Crystal & Case & Functional & Bader charge of Cu (ground state) [e] & Bader charge of Cu (with the core hole, counting its charge) [e] \\
\hline
pristine Cu(111) & surface Cu atom (bonded to 9 Cu, and to Hf of the adsorbate; 0.3 Å below the adsorbate-free surface's top heavy atom) beside intact adsorbed HfI4, adsorbed at an areal density of 1.14/nm² & r2SCAN on r2SCAN+rVV10 geometries & -0.41 & 0.04 \\